compound, symmetry, system, functional, average electron effective mass [m0]
TlSe-type KInS2, -, -, r2SCAN+SOC, 0.31
trigonal Hf2ZrS3Se3, No. 157, "atomically thin sheet, 3-layer", mTASK, 0.46
orthorhombic Cd4HgS4Se, No. 44, -, r²SCAN, 0.11
orthorhombic indium sulfide, No. 36, "atomically thin sheet, 2-layer", r2SCAN+D3(BJ), 0.23